{"compound": "trigonal BiCl6CsHg", "space_group": "No. 149", "method": "r²SCAN+rVV10", "band center ε_5d − E_VBM of occupied Hg states [eV]": -5.01, "chlorine 3p occupation number per atom": 5.6, "band center ε_3p − E_VBM of occupied Cl states [eV]": -1.46}
{"compound": "tetragonal CaLaSr2", "space_group": "No. 99", "method": "r2SCAN", "magnitude of the La quadrupole coupling constant [MHz]": 5.97, "highest La NQR frequency [MHz]": 1.28}
{"compound": "trigonal AgAs2InSe6", "space_group": "No. 163", "method": "r²SCAN+rVV10", "energy above the hull (EAH) [meV per atom]": 63, "cohesive energy Ec [eV/atom]": 3.02, "density [g/cm3]": 5.50}
{"compound": "monoclinic Fe2Ir5Ni3", "space_group": "No. 12", "method": "r2SCAN", "C44 [GPa]": 186, "C55 [GPa]": 124, "C66 [GPa]": 171, "C15 [GPa]": 19.3, "C25 [GPa]": 4.8, "C35 [GPa]": -44.4}